Computed values

Compound; Symmetry; Case; Theory; Formation energy [eV/atom]; observed
Cs2CdI4 (cesium cadmium iodide); Cmc21; -; r2SCAN+rVV10; -1.28; -
LiAl intermetallic; P63/mmc; -; DFT-PBE; -0.09; LiAl (Fd-3m): formation enthalpy = -13 kcal/mol (298 K)
CrBr2 (chromium bromide); I41/a; -; r2SCAN+U+rVV10; -0.95; CrBr2 (monoclinic, C2/m): formation enthalpy = -72.2 kcal/mol (298 K)
V3SeCl7; P3m1; -; r2SCAN+U+rVV10; -1.37; -
Sc2NiGe (scandium nickel germanide); P21/m; -; DFT-PBE; -0.71; -
CsGeBr3; Amm2; -; DFT-r2SCAN; -1.24; -
CsAlBr4 (cesium aluminum bromide); I41/a; -; r2SCAN+rVV10; -1.60; -
MnSe (manganese selenide); P-43m; -; r2SCAN+rVV10; -0.86; MnSe (cubic, Fm-3m): formation enthalpy = -0.8063 eV/atom (298 K)
LiMnIO6; R-3; -; DFT-r2SCAN; -1.18; -
CsFe2As2 (cesium iron arsenide); I4/mmm; NM calculation; r2SCAN+rVV10; -0.14; -
C14 TaFe2; -; -; DFT-r2SCAN; -0.08; formation enthalpy = -57.8 kJ/mol
ZrTe; P-6m2; -; DFT-r2SCAN; -1.04; -
Fe2O2Cl; C2/m; -; r2SCAN+U; -1.40; -
TlTaO3 (thallium tantalum oxide); Pm-3m; -; DFT-r2SCAN; -2.38; -
RbBa2Br5 (rubidium barium bromide); I4/mcm; -; r2SCAN+rVV10; -2.38; -
modified-fluorite RuO2; -; -; DFT-r2SCAN; -1.12; RuO2 (P42/mnm): formation enthalpy = -305 kJ/mol, or -1.054 eV/atom
NbMo2O6 (niobium molybdenum oxide); Pc; -; r2SCAN+U; -2.40; -
Ba2Cu4Zr3S10 (barium copper zirconium sulfide); C2/m; -; r2SCAN+rVV10; -1.48; -
MgNi3H (magnesium nickel hydride); Pm-3m; -; DFT-r2SCAN; -0.11; -
Sr2LuTaO6 (strontium lutetium tantalum oxide); C2/m; -; DFT-r2SCAN; -3.48; -
Sc3AlO6; R-3; -; DFT-PBE; -3.41; -
Mn3Fe2O8 (manganese iron oxide); C2/m; -; r2SCAN+U; -1.79; -
YPaW2N6 (yttrium protactinium tungsten nitride); Imm2; -; DFT-r2SCAN; -1.18; -
brownmillerite Ca2Cr2O5; -; -; r2SCAN+U+rVV10; -2.69; -
cotunnite TiO2; -; -; DFT-r2SCAN; -3.06; TiO2 (phase not stated): formation enthalpy = -944.7 kJ/mol (298 K)
Be16Al2Si2C11; P-3m1; -; DFT-r2SCAN; -0.26; -
Li2Er3Rh5 intermetallic; R-3m; -; DFT-r2SCAN; -0.61; -
TiRhGe; F-43m; -; DFT-r2SCAN; -0.70; -
Ca2PdGe (calcium palladium germanide); Cmcm; -; DFT-r2SCAN; -0.75; -
Ba4CaCdBi4 intermetallic; I222; -; DFT-PBEsol; -0.85; -
Sr2Pt13Au4; R-3m; -; DFT-r2SCAN; -0.33; -
TiNi6Al intermetallic; P-6m2; -; DFT-r2SCAN; -0.40; -